[rev-vdW-DF2] α-cristobalite SiO2(101) slab bearing 4.9 single silanols (≡Si-OH) per square nanometer of surface, band of the rock of CH3 bonded to N (mixed with the antisymmetric N-C stretch of CH3 bonded to N; the 3rd highest in wavenumber of 3 such; 2 modes per cell) at the reacting site after the step Zr-O-H* + Hf(NMe2)4 → Zr-O-Hf(NMe2)3* + HNMe2 (earlier: ZrCl4 binds at O-H and loses Cl as HCl, then H2O replaces the grafted group's Cl with OH, releasing HCl (three times)), lateral cell size 1.6 nm² (remark: such values missed their lab check in r2SCAN+rVV10; the product may have lower forms): intensity-weighted harmonic frequency ΣI_iω_i/ΣI_i = 1037 cm⁻¹
[r²SCAN+rVV10] hydroxylated (-111)-oriented monoclinic HfO2 surface with 2.3 × 10¹⁴ terminal and 2.3 × 10¹⁴ bridging OH per cm², loss peak (mostly the O-H stretch of OH bonded to Hf) in the infrared difference spectrum (after less before, reacting groups only, field normal to the surface, 20 cm-1 line width) of the step O-H* + TaCl5 → O-TaCl4* + HCl, lateral cell size 1.3 nm² (remark: such values missed their lab check in r2SCAN+rVV10; the product may have lower forms): harmonic frequency ω = 3809 cm⁻¹
[PBEsol at r²SCAN's lattice] β-Si3N4 (P63/m), B on Si's site next to P on Si's site, charge +1, C1 symmetry, local vibrational mode: the 2nd highest of 2 found about its light atoms, in a phonon gap (remark: its lab check passed, but had no case like this; the defect has a further local mode, which wasn't calculated; may lie within the host's longitudinal optical band): harmonic frequency calculated in the 84-atom host supercell with one k-point = 767 cm⁻¹
[rev-vdW-DF2] bare Mo(110), band of the antisymmetric C-H stretch of CH3 bonded to Al and Mo (one mode per cell) at the reacting site after the step AlMe3 → AlMe2* + Me*, 1.1 nm² cell (remark: such values missed their lab check in r2SCAN+rVV10; the product may have lower forms): harmonic frequency ω = 2998 cm⁻¹
[rev-vdW-DF2] amorphous InGaZnO4 with a surface OH density of 6.9 nm⁻², band of the bend of OH bonded to Si (one mode per cell) at the reacting site after the step O-SiH2(NEt2)* + H2O → O-SiH2(OH)* + HNEt2 (earlier: SiH2(NEt2)2 binds at O-H and loses NEt2 as HNEt2), lateral cell size 1.2 nm² (remark: such values missed their lab check in r2SCAN+rVV10; one small patch, and a learned potential made the glass; the product may have lower forms): harmonic frequency ω = 1183 cm⁻¹
[rev-vdW-DF2] Si(001)-2x1 with a chemisorbed Cl layer, band of the Ge-Si stretch of Si bonded to three Cl and Ge (mixed with the symmetric Si-Cl stretch of Cl bonded to Si; skeletal bend at Si bonded to three Cl and Ge; one mode per cell) at the reacting site after the step SiCl2(g) + Cl* → SiCl3* (at a surface Ge atom next to Si), lateral cell size 2.4 nm² (remark: the product may have lower forms): harmonic frequency ω = 310 cm⁻¹